| compound | symmetry | functional | bulk modulus [GPa] |
|---|---|---|---|
| YZn3Ga4 | No. 123 | DFT (PBEsol) | 80 |
| Ru2CuAl3 | No. 65 | DFT (PBEsol) | 188 |